Ge3Bi6SbAs2 [C2/m, No. 12]
functional: WC
remark: doubtful: it includes the strain energy of another functional's geometry
ΔEf: 0.11 eV atom⁻¹

Al6AgNiPt2 [P3m1, No. 156]
functional: optB88-vdW
remark: doubtful: it includes the strain energy of another functional's geometry
ΔEf: -0.67 eV atom⁻¹

SnAlV6 [Pm-3, No. 200]
functional: RPA@PBEsol
remark: doubtful: it includes the strain energy of another functional's geometry
ΔEf: -0.14 eV atom⁻¹

Ga3Cu [P42/mnm, No. 136]
functional: DFT (PBEsol)
ΔEf: 0.06 eV atom⁻¹

C2N2O3 [Pnma, No. 62]
functional: MS-PBEl
remark: doubtful: it includes the strain energy of another functional's geometry
ΔEf: 0.56 eV atom⁻¹

LaCuSO [R3m]
functional: DFT (PBEsol)
ΔEf: -1.80 eV atom⁻¹

Zr2HfS3Se3 [R3, No. 146]
functional: DFT-LDA
ΔEf: -1.53 eV atom⁻¹

Ga2Np [Fd-3m, No. 227]
functional: MACE-MPA-0 (machine-learned potential)
ΔEf: -0.20 eV atom⁻¹

HfTiSn4Al6 [I-42m]
functional: HSE06 hybrid DFT
ΔEf: -0.15 eV atom⁻¹

NbZr5C5 [C2/m, No. 12]
functional: optB88-vdW
remark: doubtful: it includes the strain energy of another functional's geometry
ΔEf: -0.89 eV atom⁻¹

MnNi6In [P4/mmm]
functional: SevenNet-l3i5 (machine-learned potential)
ΔEf: -0.09 eV atom⁻¹

ScLaNa2Te4 [P2/m, No. 10]
functional: PET-OMat-S (machine-learned potential)
ΔEf: -1.28 eV atom⁻¹

Al2Cd2O4Se [P-3m1, No. 164]
functional: rev-vdW-DF2
ΔEf: -1.93 eV atom⁻¹

ZrAuGa [P63/mmc]
functional: HSE06 hybrid DFT
ΔEf: -0.64 eV atom⁻¹

In4PdPt [P4/mmm, No. 123]
functional: DFT (PBEsol)
ΔEf: -0.45 eV atom⁻¹

Pt6Cu3AlIn2 [C2/m]
functional: HSE06 hybrid DFT
remark: doubtful: it includes the strain energy of another functional's geometry
ΔEf: -0.62 eV atom⁻¹

MoTa2Cd [P4/mmm, No. 123]
functional: HSE06 hybrid DFT
remark: doubtful: it includes the strain energy of another functional's geometry
ΔEf: 0.07 eV atom⁻¹

HfAu2BaS4 [I222, No. 23]
functional: HSE06 hybrid DFT
ΔEf: -1.23 eV atom⁻¹

Zn2HgMg2Te5 [R3m, No. 160]
functional: DFT (PBEsol)
ΔEf: -0.50 eV atom⁻¹

ZnRhBa2Se6 [Fm-3m, No. 225]
functional: HSE06 hybrid DFT
remark: doubtful: it includes the strain energy of another functional's geometry
ΔEf: -0.88 eV atom⁻¹

Ta3W3Mo2 [Cmm2]
functional: r2SCAN meta-GGA
ΔEf: -0.05 eV atom⁻¹

Pd2NiPtGe2 [P-4m2]
functional: HSE06 hybrid DFT
remark: doubtful: it includes the strain energy of another functional's geometry
ΔEf: -0.62 eV atom⁻¹

CuZn2P2O8 [P-1]
functional: HSE06 hybrid DFT
ΔEf: -1.99 eV atom⁻¹

sodium oxide (Na2O) [P63mc, No. 186]
functional: DFT (PBEsol)
ΔEf: -1.12 eV atom⁻¹
measured: Na2O (Fm-3m): formation enthalpy = -414.6 kJ/mol (298 K)